Simulation summary

| Formula | Case | Theory | Remark | Result |
|---|---|---|---|---|
| Sc-site Mg at the [001] symmetric tilt Σ5 (310) boundary in the L1₂ intermetallic Al3Sc | substituted for Sc where the boundary is most open, one solute atom per 1.06 nm² of grain boundary | r2SCAN meta-GGA | not checked against measurements | energy change on moving the solute from a substitutional site in bulk Al3Sc to the segregation site -0.51 eV |
| Al substituting for Sc at the coincidence interface of Al3Sc(111) with N-terminated wurtzite AlN(000-1) | one antisite atom per 1.16 nm², matched at 4:13 surface cells, rotated by 13.9°, AlN strained by 3.2% and 3.2% | r2SCAN meta-GGA | not checked against measurements; an idealized interface, with no sites tried inside the AlN | impurity segregation energy at the most favourable site with respect to a substitutional lattice site in bulk Al3Sc (negative = exothermic) -1.69 eV |
| Ti_Sc substitutional defect at the coincidence-site interface of Al3Sc(111) and Ta-terminated WC-structured TaN(0001) | 1 solute per 0.87 nm², 1:4 surface unit cell match, twist angle 0°, TaN strain -1.6% and -1.6% | DFT (PBEsol) | not checked against measurements; an idealized interface, with no sites tried inside the TaN | impurity segregation energy at the most favourable site with respect to a substitutional lattice site in bulk Al3Sc (negative = exothermic) -0.34 eV |
| Cu-for-Al substitution at the coincidence-type interphase boundary between (111)-oriented Al3Sc and (0001)-oriented Ru | interfacial solute density of one atom per 0.87 nm², 3:13 surface cells in coincidence at 16.1°, ruthenium layer strained by 2.7% and 2.7% | RPBE | not checked against measurements; an idealized interface, with no sites tried inside the Ru | impurity segregation energy at the most favourable site with respect to a substitutional lattice site in bulk Al3Sc (negative = exothermic) 0.15 eV |